interstitial H near the SiO2/Si0.75Ge0.25(001) interface, with Si0.75Ge0.25 strained to match Si, on the a-SiO2 side, 1.0 Å from interface 2, bonds: 1 O at charge +1, 1 Si at charge -1 by DFT-HSE06 (remark: one site in one model; a metastable level; its rebonding leaves an atom further out short of a bond; this method missed its lab check) → transition level above valence band of Si0.75Ge0.25 (+1/0) 0.68 eV, transition level below conduction band of Si0.75Ge0.25 (+1/0) 0.23 eV, transition level above valence band of amorphous SiO2 (+1/0) 5.00 eV, transition level below conduction band of amorphous SiO2 (+1/0) 2.47 eV, transition level above valence band of Si0.75Ge0.25 (0/-1) 0.65 eV, transition level below conduction band of Si0.75Ge0.25 (0/-1) 0.26 eV